{"formula": "amorphous Ga-Zn oxide (Ga:Zn = 1:1)", "case": "O atom (of those within 4 Å) whose 1s level changes most at an O vacancy (charge +2)", "xc": "r²SCAN with half a core hole", "remark": "such values missed their lab check; a learned potential made the glass; most sites include a lasting rearrangement of the glass", "1σ scatter of the O K-edge XAS center-of-gravity shift over 36 sites [eV]": 0.28, "site-averaged oxygen K-edge X-ray absorption centroid shift (12 sites bonded to 2 gallium and 1 zinc atoms, each referenced to the same atom without the defect) [eV]": 0.01, "site-averaged oxygen K-edge X-ray absorption centroid shift (3 sites bonded to 2 gallium and 2 zinc atoms, each referenced to the same atom without the defect) [eV]": -0.18, "mean change in the first moment of the O K-edge absorption spectrum of each atom on introducing the defect, over the 5 O atoms bonded to 3 Ga [eV]": -0.20, "site-averaged oxygen K-edge X-ray absorption centroid shift (5 sites bonded to 3 gallium and 1 zinc atoms, each referenced to the same atom without the defect) [eV]": -0.13, "site-averaged oxygen K-edge X-ray absorption centroid shift (7 sites bonded to 1 gallium and 2 zinc atoms, each referenced to the same atom without the defect) [eV]": 0.01}